HSE06+D3(BJ) run on Ca3Fe2O5Br2 in I4/mmm finished: total magnetic moment per atom = 0.83 Bohr magnetons per atom
PET-OMat-S (machine-learned potential) run on AlBSb2 in R3m finished: heat of formation = 0.31 eV per atom
r2SCAN-L run on SrZrN2 in I-42d, at 4.5 GPa finished: effective mass of electrons = 0.68 m_0
r2SCAN meta-GGA run on Cu6 Ge1 in R-3m, P = 2 GPa finished: a-axis lattice constant = 4.061 Å, cell length c = 17.45 Å, crystallographic density D_x = 9.075 g cm⁻³, ⟨d_NN⟩ = 2.460 Å, minimum first-shell distance around Ge = 2.490 Å, maximum first-shell bond length around germanium = 2.498 Å
TPSS run on Cr1 Mo1 N4 V2 in P-3m1, biaxially strained by +2% in the (0001) plane finished: density of states within about 0.2 eV of the Fermi energy = 0.390 states/eV per atom
r2SCAN meta-GGA run on Mg4 P3 Rb1 in R-3m finished: effective mass of electrons = 0.36 m_0
rMS-RPBEl run on Bi1 Cd2 P3 Pb1 Sn1 in P1 (remark: doubtful: the gap is so narrow that the bands may be crossed or inverted) finished: computed smallest valence-to-conduction band gap at the same k-point = 0.052 eV
rVV10 run on Ta2Mn3Al in Cmmm finished: total magnetic moment per atom = 0.31 Bohr magnetons per atom
r2SCAN meta-GGA run on ordered Sn0.5Ge0.25Si0.25 in R-3m, biaxially strained by -1.2% in the (11-20) plane finished: density of states within about 0.2 eV of the Fermi energy = 0.112 states/eV per atom, half-trace of the in-plane stress tensor (compression negative) = -1.306 GPa
DFT (PBEsol) run on ordered W2.5Mo0.5Ni in P-4m2 finished: computed E_gap = 0.00 eV
rMS-RPBEl run on Co4 Pd3 Pt1 in I4/mmm finished: mean atomic volume = 13.2 Å^3/atom
PET-OMat-S (machine-learned potential) run on Ni4 Sb1 Zr1 in F-43m, biaxially strained by +1.2% in the (001) plane finished: mean atomic volume = 14.0 Å^3/atom
SevenNet-0+D3(BJ) (machine-learned potential) run on As2 O8 Sr1 Ti1 in C2/c finished: bulk modulus = 61 GPa
PET-OMAD-S (machine-learned potential) run on Ir1 Pt1 in R-3m finished: elastic-constant Debye temperature T_D = 351.4 K
HSE06 hybrid DFT run on S2 Se1 Sn1 Te1 V1 in Cm, keeping the NbSnTeS2Se lattice finished: computed E_gap = 0.00 eV
DFT-LDA run on Rh1 Ti6 W5 in Immm finished: computed E_gap = 0.00 eV
PBE0 run on Au1 Br4 Cl2 Cu1 Rb2 in I4/mmm finished: computed E_gap = 1.79 eV
DFT (PBEsol) run on CrWN2 in Pmm2, -0.8% biaxial strain in the (001) plane finished: density of states within about 0.2 eV of the Fermi energy = 0.596 states/eV per atom, mean Fermi velocity ⟨v_F⟩ = 3.494 10⁵ m/s, strain energy = 3.394 meV/atom, half-trace of the in-plane stress tensor (compression negative) = -7.138 GPa
DFT-LDA run on O6 Ru1 Ti2 in P312 finished: density of states within about 0.2 eV of the Fermi energy = 0.510 states/eV per atom, spin polarisation near the Fermi level = -22.14 %, maximum atom-resolved spin moment = 1.013 μ_B
DFT (PBEsol) run on Ba1 Cd1 Ga2 Pt1 in I-4m2, ε_[110] = -2.25%, uniaxial finished: density of states within about 0.2 eV of the Fermi energy = 0.668 states/eV per atom, strain energy = 1.240 meV/atom, uniaxial stress (tension positive) = -0.780 GPa
PET-OMAD-S (machine-learned potential) run on rock-salt ZnS finished: total-energy difference E − E_P63mc = 269.5 meV/atom
PET-OMat-S (machine-learned potential) run on Ti2Ag5 in I4/mmm, +0.75% uniaxial strain along [100] finished: mean atomic volume = 17.7 Å^3/atom
r2SCAN meta-GGA run on B2 ZnZr finished: density of states within about 0.2 eV of the Fermi energy = 0.233 states/eV per atom, mean Fermi velocity ⟨v_F⟩ = 3.532 10⁵ m/s
DFT-LDA run on Nb6 Pd7 in R-3m finished: density of states within about 0.4 eV of the Fermi energy = 1.076 states/eV per atom
r2SCAN meta-GGA run on Au1 Ni8 Pd1 Sn2 in P-1 finished: density of states within about 0.4 eV of the Fermi energy = 1.268 states/eV per atom
optB88-vdW run on Mg1 Pb3 S4 in P4/mmm finished: hole effective mass (harmonic mean over directions) = 0.139 m_0
rSCAN run on B11 TiAu in P4/nmm, biaxially strained by -2% in the (001) plane (remark: doubtful) finished: strain energy = 6.495 meV/atom
DFT (PBEsol) run on Ni2 Y3 Zn3 in P-62m finished: density of states within about 0.2 eV of the Fermi energy = 0.632 states/eV per atom
r2SCAN meta-GGA run on Al3 Cr4 Nb1 in P4/mmm finished: total magnetic moment per atom = 1.19 Bohr magnetons per atom
DFT (PBEsol) run on Cu1 Pd1 Sn6 in R-3 finished: bulk modulus = 69 GPa
vdW-DF3-opt2 run on Al6 Au6 Ti1 in Immm finished: computed E_gap = 0.00 eV
HSE06 hybrid DFT run on Sr2CdZnO2S2 in P3m1 finished: elastic-constant Debye temperature T_D = 311.0 K